gas-phase dissociative electron attachment e⁻ + Mo(allyl)(CO)2 → Mo(CO)2⁻ + allyl
functional: ωB97M-V//ωB97X-D3(BJ)
remark: not checked against measurements; a ground state's spin is unsure
thermochemical threshold E$_{th}$(0 K): 1.90 eV

a-SiO$_{2}$ (4.1 OH/nm²), reaction [C4H10O3P]* + Mo(PhEt)2 → [C4H10O3P]Mo(PhEt)* + PhEt (Mo(PhEt)2 = bis(ethylbenzene)molybdenum) at a full inhibitor layer of butylphosphonic acid (bound by BuPO3H2 + OH* → PC4H10O3* + H2O; 3.4 per nm²), 10 Pa gas pressure, 1.45 nm² cell
functional: transition-state theory on r2SCAN+rVV10
remark: not checked against measurements; from a constrained structure, not a true saddle; one patch of a glass that a learned potential made; the constraint may raise the top; the products lie above the transition state; the slab has a lower form; with estimated vibrations
log10(ν / s⁻¹) of the reaction out of the adsorbed state at 250 °C: 12.7